{"compound": "Cu₂ZrSe₃", "space_group": "C2/m", "method": "PET-OMat-S (machine-learned potential)", "lowest zone-center optical phonon frequency (negative if imaginary) [1/cm]": 32.68, "directionally averaged lattice thermal conductivity κ_L at 300 K [W/m·K]": 0.878, "mean phonon thermal conductivity κ_ph at 300 K, excluding phonon-isotope scattering [W/m·K]": 0.880}
{"compound": "RbCaSbI6", "space_group": "P312", "system": "+0.75% biaxial strain in the (0001) plane", "method": "PET-OMAD-S (machine-learned potential)", "lowest zone-center optical phonon frequency (negative if imaginary) [1/cm]": 15.16}
{"compound": "Sc2PBi", "space_group": "P63/mmc", "system": "+1.5% biaxial strain in the (11-20) plane", "method": "r²SCAN", "lowest zone-center optical phonon frequency (negative if imaginary) [1/cm]": 55.09}
{"compound": "In₂Ge₂ScGaS₆", "space_group": "C2", "method": "PBEsol", "lowest zone-center optical phonon frequency (negative if imaginary) [1/cm]": -91.71}
{"compound": "Ca₃SbBr₃", "space_group": "Pm3̄m", "method": "PET-MAD-S 1.6 (machine-learned potential)", "lowest zone-center optical phonon frequency (negative if imaginary) [1/cm]": 47.35, "directionally averaged lattice thermal conductivity κ_L at 300 K [W/m·K]": 2.433, "mean phonon thermal conductivity κ_ph at 300 K, excluding phonon-isotope scattering [W/m·K]": 2.457}
{"compound": "HfO₂", "space_group": "Pnma", "method": "r²SCAN", "lowest zone-center optical phonon frequency (negative if imaginary) [1/cm]": 51.07, "directionally averaged lattice thermal conductivity κ_L at 300 K [W/m·K]": 13.85, "mean phonon thermal conductivity κ_ph at 300 K, excluding phonon-isotope scattering [W/m·K]": 13.90, "expt.": "HfO2 (phase not stated): thermal conductivity = 1.7 W/(m K) (298 K, typical insulator ceramic, specific gravity 9.0)"}
{"compound": "BaCu₂Te₂", "space_group": "P3̄m1", "method": "BEEF-vdW", "lowest zone-center optical phonon frequency (negative if imaginary) [1/cm]": 35.83}
{"compound": "CdHg₂S₂Se", "space_group": "R3m", "method": "r²SCAN", "lowest zone-center optical phonon frequency (negative if imaginary) [1/cm]": 21.01}
{"compound": "Ga₅AlN₆", "space_group": "Pmm2", "method": "PBEsol", "lowest zone-center optical phonon frequency (negative if imaginary) [1/cm]": 105.3, "orientationally averaged electronic relative permittivity ε_r,∞": 5.705, "orientationally averaged refractive index in the long-wavelength limit": 2.388}
{"compound": "HfSn₄S₃Se₇", "space_group": "P3m1", "method": "PET-OMat-S+D3(BJ) (machine-learned potential)", "lowest zone-center optical phonon frequency (negative if imaginary) [1/cm]": 13.25}
{"compound": "CaMg₂Cu₄", "space_group": "I4/mmm", "method": "PET-OMAD-S (machine-learned potential)", "lowest zone-center optical phonon frequency (negative if imaginary) [1/cm]": -39.88}
{"compound": "Sc2InAlN4", "space_group": "R-3m", "system": "-1.5% biaxial strain in the (0001) plane", "method": "PBEsol", "lowest zone-center optical phonon frequency (negative if imaginary) [1/cm]": 120.8, "directionally averaged lattice thermal conductivity κ_L at 300 K [W/m·K]": 12.06, "phonon thermal conductivity κ_ph in the plane normal to c at 300 K [W/m·K]": 14.41, "κ_L along the c axis at 300 K [W/m·K]": 7.363, "mean phonon thermal conductivity κ_ph at 300 K, excluding phonon-isotope scattering [W/m·K]": 12.07}